{"formula": "Be3MgS4", "sg": "I-42m", "xc": "a calculation of effective masses (r²SCAN on HSE06's structure, without spin-orbit coupling)", "absolute CBM offset between spin channels [eV]": 0.00, "splitting between the lowest and next conduction bands at the conduction band minimum [eV]": 1.74, "minimum splitting between the top two valence bands near the VBM [eV]": 0.00, "smallest principal effective mass of holes [m_e]": 0.90, "effective hole mass m_h* along the direction of largest mass [m_e]": 0.99, "absolute VBM offset between spin channels [eV]": 0.00}
{"formula": "Al2Pb4O7", "sg": "P-3", "xc": "r2SCAN", "absolute CBM offset between spin channels [eV]": 0.00, "splitting between the lowest and next conduction bands at the conduction band minimum [eV]": 1.82, "minimum splitting between the top two valence bands near the VBM [eV]": 0.76, "smallest principal effective mass of holes [m_e]": 0.50, "effective hole mass m_h* along the direction of largest mass [m_e]": 0.66, "absolute VBM offset between spin channels [eV]": 0.00}
{"formula": "Cu2LuDyO4", "sg": "R-3m", "xc": "r2SCAN", "absolute CBM offset between spin channels [eV]": 0.00, "splitting between the lowest and next conduction bands at the conduction band minimum [eV]": 1.52, "minimum splitting between the top two valence bands near the VBM [eV]": 0.00, "smallest principal effective mass of holes [m_e]": 2.21, "effective hole mass m_h* along the direction of largest mass [m_e]": 9.14, "absolute VBM offset between spin channels [eV]": 0.00}
{"formula": "Be7MgSi8N16", "sg": "P1", "xc": "a calculation of effective masses (r²SCAN on HSE06's structure, without spin-orbit coupling)", "absolute CBM offset between spin channels [eV]": 0.00, "splitting between the lowest and next conduction bands at the conduction band minimum [eV]": 0.56, "minimum splitting between the top two valence bands near the VBM [eV]": 0.09, "smallest principal effective mass of holes [m_e]": 0.96, "effective hole mass m_h* along the direction of largest mass [m_e]": 34.09, "absolute VBM offset between spin channels [eV]": 0.00}